Calculated properties

An In-on-vanadium substitution in UV₂O₆ [P3̄1m] (1 in every 6 substituted) was studied in LDA+U (remark: doubtful), where its electronic density of states near the Fermi level (within about 0.4 eV) equals 0.436 states/eV per atom and its spin polarization around the Fermi energy equals 82.89 %.

Within AM05, a neutral Ag self-interstitial in Sr₂CaAg₂ [P4/mbm] (30-atom simulation cell) is found to have an electronic density of states near the Fermi level (within about 0.4 eV) of 0.640 states/eV per atom.

Within GGA-PBEsol, a neutral P vacancy in SrLa₂P [Cm] (36-atom simulation cell) is found to have an electronic density of states near the Fermi level (within about 0.4 eV) of 1.382 states/eV per atom.

A Zr-on-Nb substitution (next to 2 Al and 12 Nb) in Nb₈Al [Fmmm] (3.12% Zr substitution) was studied in HSE06 hybrid DFT, where its electronic density of states near the Fermi level (within about 0.4 eV) equals 0.829 states/eV per atom.

Within GGA-PBEsol, a neutral Sn-on-Pt antisite in Pt2Pd8Sn [P-1] (33-atom cell) is found to have an electronic density of states near the Fermi level (within about 0.4 eV) of 1.012 states/eV per atom.

Within GGA-PBEsol, a neutral interstitial B atom in Sc₅Ir₆Sn [C2/m] (24-atom simulation cell) is found to have an electronic density of states near the Fermi level (within about 0.4 eV) of 0.357 states/eV per atom.

SrYZn₂Ga₂ [C2/m] was studied in HSE12s, where its electronic density of states near the Fermi level (within about 0.4 eV) equals 0.327 states/eV per atom.

Within r2SCAN meta-GGA, W₅Sn [Cmmm] is found to have an electronic density of states near the Fermi level (within about 0.4 eV) of 0.668 states/eV per atom.

Within N12, a Fe-on-Pd substitution (site 1 of 3) in Pd₃Ni [C2/m] (1 in every 24 substituted) is found to have an electronic density of states near the Fermi level (within about 0.4 eV) of 1.478 states/eV per atom, a spin polarization around the Fermi energy of -37.51 %, a M_tot per cell of 14.96 μB and a max. atomic spin moment ms of 3.057 μB.

Within GGA-PBEsol, a Be-on-Fe substitution in iron monoboride [Cmcm] (1 in every 12 substituted) is found to have an electronic density of states near the Fermi level (within about 0.4 eV) of 0.654 states/eV per atom, a spin polarization around the Fermi energy of -38.20 %, a M_tot per cell of 9.04 μB and a max. atomic spin moment ms of 1.197 μB.

Within r2SCAN+rVV10, Cl substituting for Se in VSnS3Se [Ima2] (16.7% Cl) is found to have an electronic density of states near the Fermi level (within about 0.4 eV) of 0.392 states/eV per atom, a spin polarization around the Fermi energy of 75.11 %, a M_tot per cell of 7.029 μB and a max. atomic spin moment ms of 1.427 μB.

An In-on-Pt substitution in fluorite-type PtSn₂ (1 in every 8 substituted) was studied in r2SCAN+SOC (remark: doubtful), where its electronic density of states near the Fermi level (within about 0.4 eV) equals 0.425 states/eV per atom.

ordered LaNiSb₀.₅P₀.₅ [P6̄m2] was studied in HSE06 hybrid DFT, where its electronic density of states near the Fermi level (within about 0.4 eV) equals 0.345 states/eV per atom.

Within HSE06 hybrid DFT, Ca2Au4InAl3 [P-4m2] is found to have an electronic density of states near the Fermi level (within about 0.4 eV) of 0.342 states/eV per atom.

Within MGGAC, Au₂Cu₂Sn [P4/mbm] is found to have an electronic density of states near the Fermi level (within about 0.4 eV) of 0.258 states/eV per atom.

Within HSE06 hybrid DFT, ZrV₂N₄ [Cmcm] is found to have an electronic density of states near the Fermi level (within about 0.4 eV) of 0.273 states/eV per atom.